Computed values

cubic BAs (No. 216)
functional: r²SCAN
phonon cutoff frequency: 22.2 THz
directionally averaged slow transverse sound velocity: 4.81 km/s
fast S-wave velocity V_S1 averaged over propagation directions: 5.27 km/s
longitudinal speed of sound v_L averaged over all directions: 7.94 km/s

monoclinic ZrO2 (P21/c)
functional: r²SCAN
phonon cutoff frequency: 24.2 THz
longitudinal speed of sound v_L averaged over all directions: 7.67 km/s

beta-Ga2O3 (C2/m)
functional: PBEsol (partly with r2SCAN force constants)
phonon cutoff frequency: 23.1 THz
longitudinal speed of sound v_L averaged over all directions: 6.88 km/s

CdTe
functional: HSE06 (partly with r2SCAN force constants)
phonon cutoff frequency: 4.83 THz
directionally averaged slow transverse sound velocity: 1.56 km/s
fast S-wave velocity V_S1 averaged over propagation directions: 1.88 km/s
longitudinal speed of sound v_L averaged over all directions: 3.28 km/s

AlN
functional: PBEsol (partly with r2SCAN force constants)
phonon cutoff frequency: 26.8 THz
directionally averaged slow transverse sound velocity: 5.82 km/s
fast S-wave velocity V_S1 averaged over propagation directions: 6.08 km/s
longitudinal speed of sound v_L averaged over all directions: 10.6 km/s

monoclinic HfO2 (No. 14)
functional: HSE06 (partly with r2SCAN force constants)
phonon cutoff frequency: 24.6 THz
directionally averaged slow transverse sound velocity: 2.99 km/s
fast S-wave velocity V_S1 averaged over propagation directions: 3.53 km/s
longitudinal speed of sound v_L averaged over all directions: 6.15 km/s

rutile SnO2
functional: r²SCAN
phonon cutoff frequency: 23.0 THz
directionally averaged slow transverse sound velocity: 3.39 km/s
fast S-wave velocity V_S1 averaged over propagation directions: 4.44 km/s
longitudinal speed of sound v_L averaged over all directions: 7.32 km/s

ZnInGaO4 (R3m), ordered model
functional: r²SCAN
phonon cutoff frequency: 20.3 THz
directionally averaged slow transverse sound velocity: 3.05 km/s
fast S-wave velocity V_S1 averaged over propagation directions: 3.38 km/s
longitudinal speed of sound v_L averaged over all directions: 6.44 km/s